First-principles data

r²SCAN gives tetragonal bismuth phosphate (I41/amd) a self-trapped hole (STH) binding energy of 0.74 eV and an energy of the self-trapped hole level above the valence band maximum of 2.16 eV. r²SCAN predicts that B2 YPd has a theoretical E_g of 0.00 eV.